Calculated properties

We ran HSE06 on r2SCAN geometries on an O atom (neighbours Ga at 1.82 Å (which has 4 O), In at 2.10 Å (6 O), In at 2.21 Å (6 O); 2.4 Å from the defect) at interstitial H (charge -1; as H on metal; nearest metals In at 1.8 Å, In at 2.0 Å, Ga at 2.4 Å, In at 2.9 Å and In at 3.5 Å) in amorphous In-Ga oxide (In:Ga = 3:1) (remark: such values missed their lab check; a learned potential made the glass; usually not the lowest form at this charge; includes a lasting rearrangement of the glass) and found that its electric quadrupole coupling constant C_Q of the O-17 nucleus is 5.64 MHz and its electric-field-gradient (EFG) asymmetry η is 0.49. When YNiB4 (I4/mmm) (after r2SCAN structural relaxation) is calculated with HSE06 hybrid DFT, the resistivity–mean free path product for transport along a, constant-λ approximation is 22.9 ×10⁻¹⁶ Ω m², the ρλ along the c axis at constant λ is 22.1 ×10⁻¹⁶ Ω m² and the product of bulk resistivity and electron mean free path ρ0λ (constant λ, conductivity averaged over directions) is 22.6 ×10⁻¹⁶ Ω m².